Calculated properties

| formula | symmetry | case | theory | remark | result | measured |
|---|---|---|---|---|---|---|
| CsLu2Cu3Se5 | #63 | - | r2SCAN shifted to the HSE06 gap | - | computed absorption onset energy minus bandgap 0.29 eV; photon energy at which the direct absorption coefficient reaches 10 μm⁻¹ 2.89 eV; linear absorption coefficient (direct transitions, 589 nm) 0.00 per μm; ideal solar cell efficiency for a 0.5 μm thick absorber with direct absorption only 12.2 % | - |
| beta-PbO | - | - | r2SCAN+rVV10 | - | hydrostatic pressure coefficient of the energy gap -52.0 meV/GPa; computed change in band gap per unit volumetric strain 1.30 eV; computed volume deformation potential of the minimum direct band gap 2.68 eV; bulk modulus B 24.9 GPa | bulk modulus = 22.7 GPa (massicot, single crystal, isothermal, single-crystal XRD compression) |
| Nb3MoTe8 | #6 | - | r2SCAN+rVV10 | - | electric field gradient Vzz at Mo -7.41 ×10²¹ V/m²; ηQ(Mo) 0.21; magnitude of the Mo quadrupole coupling constant 3.94 MHz; highest-frequency Mo NQR line 1.17 MHz | - |
| La5Mg2Mn3O15 | #2 | - | r2SCAN+U | - | electron band mass 4.70 m₀ | - |
| Ba3Np2VO9 | #9 | - | r2SCAN+U | - | first-neighbor distance r(V–O) 1.98 Å; first-neighbor distance r(Np–O) 2.10 Å; first-neighbor distance r(Ba–O) 2.78 Å | - |
| La2MnScS6 | #14 | - | r2SCAN | - | B0 76 GPa | - |
| BiNb6Te8 | #147 | - | r2SCAN | - | cell volume per atom 24.5 Å³/atom | - |
| La2RhIrIn4 | #38 | 193Ir Mössbauer spectrum | r2SCAN | - | Ir isomer shift relative to Ir metal 0.27 mm/s | - |
| Ag4Zn3Al2 | #2 | - | r2SCAN | - | electric field gradient Vzz at Al -0.58 ×10²¹ V/m²; ηQ(Al) 0.90; magnitude of the Al quadrupole coupling constant 2.05 MHz; highest-frequency Al NQR line 0.552 MHz | - |
| Rb2W3O9(TeO3) | #159 | - | r2SCAN with spin–orbit coupling | - | r2SCAN-calculated gap including spin-orbit effects 3.01 eV | - |
| RbKIn2Te4 | #97 | - | r2SCAN+rVV10 | - | cell volume per atom 35.0 Å³/atom | - |
| AuTeSe4 | #12 | - | r2SCAN+rVV10 | elastically unstable | density 6.89 g/cm3 | - |
| Ca3AuSb | P21/m | - | r2SCAN+rVV10 | - | formation energy per atom -0.89 eV atom⁻¹ | - |
| Ca2VN3 | #15 | - | HSE06 | - | computed bandgap energy 2.74 eV | - |
| CaMgAg2Sb2 | #6 | - | r2SCAN | - | Fermi-level density of states g(EF) in the presence of SOC 0.04 per eV per atom | - |
| C38H12F10N4 | #2 | - | r2SCAN with spin–orbit coupling | - | hole-band spin splitting 0.00 meV; spin-splitting parameter α of the valence band 0.00 eV Å; conduction-band spin splitting 0.00 meV; conduction-band spin-splitting constant α 0.00 eV Å | - |